trigonal AuBi2Pt2Te4 (#164); r2SCAN+rVV10; energy of formation -0.25 eV/atom
monoclinic F7LuZr (#4); DFT-r2SCAN; density 4.91 g/cm³; energy above competing phases 18 meV/atom; cohesive energy 5.98 eV/atom
NaAcMg4Zn12N12 (P1); r2SCANh; calculated band gap 0.94 eV
CsScF4 (Pmmn); DFT-r2SCAN; bulk modulus 33 GPa
tetragonal KLiO(001) surface (#129); DD-RSH-CAM, as a correction to r2SCAN; ionisation energy by DD-RSH-CAM 2.80 eV; electron affinity by DD-RSH-CAM -3.64 eV
rhombohedral InPSZn (#160); r2SCAN+rVV10; net moment 0.00 μB/atom
K7Na8MoC16 (Pm); DFT-r2SCAN; volume 18.4 Å³/atom
orthorhombic Ba9Na2O4Sn3(100) surface (#65); r2SCAN+rVV10; work function 2.57 eV
Li31MnO8SeCl15 (P4mm); PBE0 (remark: the magnetic order is undecided); net moment 0.09 μB/atom
orthorhombic KC2PO4N4H6(111) surface (#43); DFT-r2SCAN; surface energy 0.30 J/m2
Lu4Hf3S12 (P-3); r2SCAN+D4; volume 23.4 Å³/atom
tetragonal PdTaW2 (#131); DFT-r2SCAN; volume 16.1 Å³/atom
tetragonal Na10S16SnW3 (#82); DFT-r2SCAN; volume 25.0 Å³/atom
tetragonal Ag2O12SrV4(111) surface (#125); DFT-r2SCAN; surface energy 0.51 J/m2
C-type AlO9P3, copper interstitial (Cu_i); the study of a defect (r2SCAN, against HSE06's band edges); defect's formation energy in mid-gap, under the growth that favours it 2.23 eV; mid-gap cost of interstitial Cu from its element 2.23 eV
cubic AgHf6Hg (#200); r2SCAN+rVV10; shear modulus 67 GPa; Young's modulus 169 GPa